First-principles data

gallium nitride (GaN), Oᵢ, neutral charge state, defect density 1×10²⁰ cm⁻³ by PBEsol (partly with r2SCAN force constants) + T-matrix and Boltzmann transport (remark: the same calculation in r2SCAN missed its lab check; rough, as an atom is too loosely held to be harmonic) → phonon thermal conductivity normal to the c-axis at 300 K 98.1 W/(m K), lattice thermal conductivity along the c axis at 300 K 85.4 W/(m K)
4H-silicon carbide, Li_{Si}, 4H, Si(k) site, neutral charge state, 3 unpaired electrons, defect concentration 1×10²⁰ cm⁻³, directionally averaged by HSE06 (partly with r2SCAN force constants) + T-matrix and Boltzmann transport (remark: the same calculation in r2SCAN missed its lab check; leaves out scattering by the defect's spin or reorientation; the change in the bonds probably reaches beyond the atoms calculated; from a small supercell, whose images affect the defect strongly) → lattice thermal conductivity at 300 K with defect scattering from the mass difference only 391 W/(m K), κ_L (300 K, defect IFC perturbation only) 175 W/(m K)
beta-Ga2O3 (C2/m), P on O's site, threefold (two tetrahedral Ga neighbors) O site, charge -1, P relaxed off the site, no free-carrier scattering, 1e20 defects/cm³, averaged over directions by HSE06 (partly with r2SCAN force constants) + T-matrix and Boltzmann transport (remark: the same calculation in r2SCAN missed its lab check on dopants that give free carriers) → lattice thermal conductivity at 300 K with defect scattering from the mass difference only 16.1 W/(m K)
silicon (Si), Br_{Si}, +1 charge state, excluding phonon scattering by free carriers by HSE06 (partly with r2SCAN force constants) + T-matrix and Boltzmann transport (remark: the same calculation in r2SCAN missed its lab check on dopants that give free carriers; rough, as its electronic state depends on the k-points) → 300 K lattice thermal conductivity at a defect density of 1E17 cm-3 172 W/(m K), κ_L at 300 K with 1 × 10¹⁸ defects/cm³ 163 W/(m K), k_L (300 K, defect conc. 1e19 cm⁻³) 128 W/(m K), lattice heat conductivity for 1 × 10²⁰ defects per cubic centimetre at 300 K 63.9 W/(m K)